DFT results

| Crystal | Case | Theory | Remark | C 1s photoelectron binding-energy shift ΔEb, taking C bonded to 2 H and O in gaseous HCHO as zero [eV] |
|---|---|---|---|---|
| α-quartz SiO2(0001) with a geminal silanol density of 9.7 nm⁻² | C atom (in CH2O; bonded to 2 H and O, and to O of the surface) of reacted HCHO (turned into CH3O2 (with OH from the slab, on Si)), surface coverage 0.70 nm⁻² | HSE06 ΔSCF on r2SCAN+rVV10 geometries | not checked against measurements; other products may be lower | -0.74 |